Computed values

According to DFT (PBE), Mn$_5$Ir$_2$PtTe$_2$ [P4/nmm] has a largest atomic moment of 3.45 μB, a magnetisation of 0.00 T, a size of the spin polarisation at Fermi level of 0.0 % and a lead of parallel spins over the best other order of -363 meV per magnetic atom.